{"formula": "Mo(NH₃)Br₃*-to-Mo(HBr)(NH₂)Br₂* conversion on Mo/N-terminated beta-Mo₂N(001)", "xc": "r2SCAN+rVV10//rev-vdW-DF2", "remark": "the same calculation in rev-vdW-DF2 missed its lab check; may include the slab's own magnetism; the barrier may be far too high, as the path may not begin at the reactant's lowest pose; only an estimate, as no saddle converged", "transition-state energy relative to the adsorbed reactant [eV]": 1.84}
{"formula": "amorphous form of InGaZnO₄", "case": "Ga atom (bonded to 4 O; 2.92 Å from the defect) at interstitial H (charge +1; as a hydroxyl; nearest metals In at 2.5 Å, In at 2.7 Å, Ga at 2.7 Å, Ga at 2.9 Å and In at 3.1 Å)", "xc": "LAK on r2SCAN geometries", "remark": "such values missed their lab check; a learned potential made the glass", "quadrupole interaction constant C_Q of the ⁷¹Ga nucleus [MHz]": 15.4}
{"formula": "gaseous GeMe2(tBu)", "case": "name: (tert-butyl)dimethylgermanium", "xc": "PBE0-D3(BJ)//ωB97X-D3(BJ)", "remark": "not checked against measurements", "IP_vert [eV]": 7.03, "first adiabatic ionization energy [eV]": 6.10, "vertical electron affinity [eV]": 0.54, "EA_adiab [eV]": 1.21, "vertical electron detachment energy of the anion [eV]": 1.70}
{"formula": "dissociative electron attachment to gas-phase ZnBrI yielding Br⁻ and ZnI", "xc": "ωB97M-V//ωB97X-D3(BJ)", "remark": "not checked against measurements", "0 K thermochemical limit for the reaction [eV]": 0.50}
{"formula": "gas-phase ligand exchange Pt(MeCp)(CH3)3 + SiH2I2 → Pt(MeCp)(CH3)2I + SiH2ICH3", "xc": "ωB97X-D3(BJ)", "d(Pt–I) of the new bond in the first product [Å]": 2.59, "Pt–I Mayer bond order in the first product (new bond)": 0.82, "charge on Pt in the first product from Hirshfeld population analysis [e]": 0.45}
{"formula": "gaseous SiMe3(OAc)⁺", "case": "doublet, cation of: (acetato)trimethylsilane", "xc": "ωB97X-D3(BJ)", "vibrational zero-point energy [eV]": 4.402}
{"formula": "amorphous Ga₂O₃ network", "case": "one H2O molecule", "xc": "rev-vdW-DF2 on r2SCAN+rVV10 geometries", "remark": "not checked against measurements; a learned potential made the glass; for the intact gas, which may also react with the glass; may be too low, as a cell with no path isn't counted; in some cells the gas reacts beyond the saddle, or one of the path's saddles is unconfirmed, so the barrier may be too low, or a lower site may be missing", "barrier to diffusion (highest point of the easiest path through the glass, relative to the lowest site, median from one cell) [eV]": 2.50}
{"formula": "Pca2_1 Hf₀.₅Zr₀.₅O₂ (010) slab in vacuum (7 cation layers)", "case": "polar axis c, Hf and Zr in alternate planes, bare", "xc": "one-shot HSE06 on r2SCAN+rVV10 orbitals and geometries", "remark": "not checked against measurements; the k-mesh can miss a band edge", "bulk-referenced EA on the higher-vacuum-level side of the slab [eV]": 2.74, "EA (bulk band edge, lower-vacuum-level surface) [eV]": 2.66}
{"formula": "wurtzite AlN alloyed with Ca and Ti at 8.33% and 8.33% of the cation sites, respectively", "case": "(0001) film at 0% biaxial strain, one quasi-random Al40Ca4Ti4N48 cell", "xc": "r2SCAN+rVV10", "density ρ [g/cc]": 3.311, "effective polar phonon frequency perpendicular to c [cm^-1]": 624, "effective frequency of polar phonons polarized along c [cm^-1]": 547}
{"formula": "wurtzite AlN alloyed with Sc at 16.7% of the cation sites", "case": "(0001) film at -3% biaxial strain, one quasi-random Al40Sc8N48 cell, single domain", "xc": "r2SCAN+rVV10", "piezoelectric tensor component e33 at fixed internal coordinates [C/m2]": -0.67, "e33 − e33^(0), with e33^(0) the clamped-ion term [C/m2]": 1.88, "clamped-ion elastic constant C33 [GPa]": 471}
{"formula": "gaseous SbHF", "case": "name: fluorohydridoantimony", "xc": "ωB97M-V//ωB97X-D3(BJ)", "Sb(5p) character of the hole left by vertical ionisation [%]": 92, "F(2p) character of the hole left by vertical ionisation [%]": 6, "rms radius of the orbital vacated by ionization without geometry relaxation [Å]": 1.6}
{"formula": "elemental silicon (Si)", "sg": "Fd3̄m", "case": "ordered alloy with As substituting for 1 of 32 Si atoms, neutral Si31As cell of symmetry I-43m, in tension along [111], other stresses relaxed", "xc": "HSE06 on r2SCAN geometries", "remark": "not checked against measurements; a rough estimate, from a coarse k-mesh; earlier instabilities weren't tested", "tensile σ_ideal (estimated at r2SCAN ε_peak) [GPa]": 20.0}
{"formula": "amorphous phase of In-Ga-Zn-O with 1:1:2 cation stoichiometry", "case": "O atom (bonded to 1 In, 1 Ga and 2 Zn; 3.13 Å from the defect) at an O vacancy (charge 0; the missing O was bonded to 1 Ga and 2 Zn; nearest metals Ga at 1.5 Å, Zn at 1.6 Å, Zn at 2.0 Å, Zn at 3.5 Å and Zn at 3.6 Å)", "xc": "r²SCAN", "remark": "such values missed their lab check; a learned potential made the glass", "¹⁷O quadrupole coupling constant (C_Q) [MHz]": 4.08, "quadrupolar asymmetry parameter ηQ": 0.87}
{"formula": "oxygen vacancy close to the interface between amorphous Al₂O₃ and (2̄01) β-Ga₂O₃", "case": "1.4 Å into the amorphous Al2O3 from interface 1, total charge +1, reaction: H in the O vacancy → the vacancy + H on a nearby anion", "xc": "HSE06", "remark": "one path at one site in one model; the products have a lower arrangement; not checked against measurements", "reverse activation energy [eV]": 0.95, "reaction energy [eV]": 1.88}
{"formula": "wurtzite Al₀.₈₃Sc₀.₁₇N alloyed with Lu at 16.7% of the cation sites", "case": "stress-free, one quasi-random Al32Sc8Lu8N48 cell, single domain", "xc": "r2SCAN+rVV10", "remark": "this method missed its lab check", "piezoelectric modulus d33 [pm/V]": 18.6, "piezoelectric modulus d31 [pm/V]": -7.1, "piezoelectric modulus d15 [pm/V]": -3.0, "d33,f with in-plane substrate clamping, along c [pm/V]": 10.22}
{"formula": "hydroxylated wurtzite ZnO(0001), with 5.6 bridging OH per nm²", "case": "reaction OH* + BuSH → SBu* + H2O (BuSH = butanethiol), 1.08 nm² cell, gas at 10 Pa", "xc": "transition-state theory on r2SCAN+rVV10", "remark": "not checked against measurements; an upper limit; the polar slab has an unscreened field; with estimated vibrations", "Arrhenius desorption energy E_des of the gaseous product, T = 250 °C [eV]": 1.11, "log10 of the frequency factor for desorption of the gaseous product in s⁻¹ at 250 °C": 15.8, "common logarithm of k_des in s⁻¹ for the volatile product at 250 °C": 5.1}
{"formula": "pair of bare Cu(111) and, as its reference, amorphous SiO₂ with 4.1 OH/nm²", "case": "initial uptake of (cyclopentadienyl)tris(dimethylamido)hafnium after the inhibitor butanethiol (100 Pa; a layer with a one-molecule gap in each cell wherever it stays), precursor at 10 Pa", "xc": "transition-state theory on rev-vdW-DF2//r2SCAN+rVV10 (no better than guessing on published processes)", "remark": "this method missed its lab check on sticking probabilities; first steps on ideal surfaces, not a film's selectivity; one patch of a glass that a learned potential made; the slab has a lower form; this approach missed its lab check on selectivity; uptake on Cu(111) is rough", "log10 of the uptake selectivity for Cu(111) over SiO₂ (ratio of rates) at 150 °C": -29.6, "log10 of the uptake selectivity for Cu(111) over SiO₂ (ratio of rates) at 250 °C": -25.2}
{"formula": "MgO", "sg": "Fm-3m", "case": "B on O's site, with the pure elements as reservoirs", "xc": "r2SCAN with HSE06 band edges", "remark": "an unsure finite-size correction; not checked against measurements", "formation energy for EF in the middle of the band gap [eV]": 10.82, "favoured charge state with the Fermi energy at the middle of the band gap [e]": 3}
{"formula": "AlTa₂C", "sg": "P6₃/mmc", "case": "Wᵢ migration", "xc": "optB86b-vdW on r2SCAN geometries", "remark": "not checked against measurements", "Em in the (001) plane [eV]": 1.00, "upper bound on the migration barrier for three-dimensional diffusion [eV]": 8.71, "highest saddle-point energy along the W diffusion path relative to bulk W [eV]": 4.10}
{"formula": "atomic Cl adsorbed on GaN(0001), with three Cl for every four top Ga atoms", "case": "coverage 0.95 per nm²", "xc": "ωB97M-V//r2SCAN+rVV10", "remark": "not checked against measurements; the slab has an unscreened polarization field; at best metastable, as a reacted form is lower in r2SCAN+rVV10", "adsorption energy E_ads (negative = exothermic) [eV]": -0.43, "ΔE_ads relative to ½ Cl₂(g) [eV]": 0.82}
{"formula": "the Σ13 (431)[-111] symmetric tilt grain boundary in CsCl-type RuAl", "xc": "LDA + Landauer transport", "remark": "the same calculation in r2SCAN missed its lab check on pure metals' clean boundaries; its magnetic state is unsure", "areal resistance [fΩ m²]": 1.05, "mean electron reflection probability [%]": 58.9, "Landauer conductance per unit area [×10¹⁵ S/m²]": 0.5616}
{"formula": "wurtzite GaN alloyed with Mg and Nb at 25% and 12.5% of the cation sites, respectively", "case": "stress-free, one quasi-random Ga30Mg12Nb6N48 cell", "xc": "r²SCAN", "remark": "not checked against measurements", "kt² [%]": 4.5}
{"formula": "Te–Re pair (neutral atoms, isolated)", "case": "lowest electronic state found, relative to the separate atoms", "xc": "scalar-relativistic Hartree-Fock", "remark": "not checked against measurements", "two-body interaction energy at 0.9 Å separation [eV]": 490.5, "two-body interaction energy at 1 Å separation [eV]": 315.0}
{"formula": "periodic (110) heterostructure of rutile-structured TiO₂ and SnO₂", "case": "1 and 3 cation planes in turn, stress-free, space group Pm, the ideal rutile cell's axes a ≤ b, single domain at 0 K and fixed strain", "xc": "PBEsol", "remark": "the same calculation in r2SCAN+rVV10 missed its lab check; undoped rutile TiO2 comes out much too soft", "out-of-plane dielectric constant between fields of ±1 MV/cm": 17.1, "electric-field-induced polarisation along the stacking direction at 1 MV/cm [μC cm⁻²]": 1.42, "energy storage density (ESD) for a cross-plane field of 1 MV/cm [J/cm³]": 0.71}
{"formula": "gaseous TeCl(NEtMe)", "case": "name: chloro(ethylmethylamido)tellurium", "xc": "ωB97M-V//ωB97X-D3(BJ)", "anion relaxation energy (E_relaxed − E_neutral geometry) [eV]": -1.23}
{"formula": "I transfer from adsorbed MoOI to the Mo/Si-terminated tetragonal MoSi₂(110) surface to give MoO* and I*", "xc": "harmonic transition-state theory on r2SCAN+rVV10//rev-vdW-DF2", "remark": "the same calculation in rev-vdW-DF2 missed its lab check on barriers; the saddle has no imaginary mode on a rigid slab", "log10 of the forward rate coefficient in s⁻¹ at 200 °C": -4.7, "log10 of the forward rate coefficient in s⁻¹ at 300 °C": -1.7, "log10 of the forward rate coefficient in s⁻¹ at 400 °C": 0.4, "lg(k_rev/s⁻¹) at 300 °C, site-normalised, unit coverages": 9.6}
{"formula": "extra potassium atom in organosilicate glass (SiCOH) with one methyl group per three Si", "case": "charge +1, Fermi level at mid-gap, mean over cells' lowest sites", "xc": "HSE06 on r2SCAN geometries", "remark": "not checked against measurements; the glass is a bond-switching model", "insertion energy relative to an isolated K atom [eV]": -2.84}
{"formula": "initially bare Si0.5Ge0.5(100), with buckled dimers (p(2×2)), after adsorbing 3.3 HCl per nm²", "case": "1.23 nm² cell", "xc": "r2SCAN+rVV10", "remark": "one random arrangement of the alloy", "⟨q_Bader⟩, added H, CN_Ge = 1 [e]": -0.27, "average H–Ge bond length of added H bonded to 1 Ge [Å]": 1.532}
{"formula": "amorphous In-Ga-Zn oxide (In:Ga:Zn = 1:3:6)", "case": "O atom (neighbours Zn at 1.82 Å (which has 4 O), Ga at 1.82 Å (4 O), Zn at 1.94 Å (4 O); 3.88 Å from the defect) at an O vacancy holding one H (charge -1; as H on metal; the missing O was bonded to 1 In, 2 Ga and 1 Zn; nearest metals Ga at 1.7 Å, Ga at 1.7 Å, Zn at 1.9 Å, In at 2.6 Å and Ga at 3.2 Å)", "xc": "LAK on r2SCAN geometries", "remark": "such values missed their lab check; a learned potential made the glass; metals trap two of the electrons, and in HSE06 such forms are almost never as stable as charge +1", "¹⁷O quadrupole coupling constant (C_Q) [MHz]": -4.96, "quadrupolar asymmetry parameter ηQ": 0.51}
{"formula": "H₃O⁺-assisted Si–N scission of Si(OSiH₃)(NH₂)₂-NHSiH₃ (SiON cluster model) by HF in water", "case": "3 further explicit waters, etchant at 1 mol/L, its parts already together, associative path", "xc": "B3LYP-D4/C-PCM", "remark": "this method missed its lab check; probably overstates the barrier, as another protonated group would leave first; ωB97M-V's Si-N barriers are far below those from measured etch rates", "ΔG(lower → upper point) at T = 25 °C using the barrier-determining pair from ωB97M-V [kJ mol⁻¹]": 23.4}
{"formula": "hydroxylated monoclinic HfO₂(1̄11) slab carrying 2.3 bridging and 2.3 terminal OH groups per square nanometer", "case": "band of the umbrella of CH3 bonded to Si (3 modes per cell) at the reacting site after the step O-H* + SiMe3Cl → O-SiMe3* + HCl, 1.3 nm² cell", "xc": "PBEsol", "remark": "such values missed their lab check in r2SCAN+rVV10; the product may have lower forms", "intensity-weighted mean harmonic frequency [cm^-1]": 1196}
{"formula": "N on O's site in amorphous In-Ga-Zn oxide (In:Ga:Zn = 2:1:3)", "case": "at an O site originally bonded to Zn at 1.89 Å, In at 2.05 Å, In at 2.12 Å", "xc": "HSE06", "remark": "a learned potential made the glass; not checked against measurements, and a related check on crystals missed; one site in one model", "E(-/+) - E_VBM [eV]": 1.83}